First-principles data

amorphous TiO2 with 4.1 OH per nm², HfCl4 adsorbed on a full inhibitor layer of bis(dimethylamino)dimethylsilane (bound by SiMe2(NMe2)2 + H* → SiC4H12N* + C2H7N; 2.0 per nm²), 1.46 nm² cell
functional: r2SCAN+rVV10
remark: one patch of a glass that a learned potential made
shortest chlorine–titanium distance, from the molecule to the surface: 2.65 Å
shortest hafnium–oxygen distance, from the molecule to the surface: 2.19 Å
elevation of the precursor's Hf above the highest non-hydrogen atom of the undisturbed layer: -2.7 Å
Bader charge of the adsorbate: -0.04 e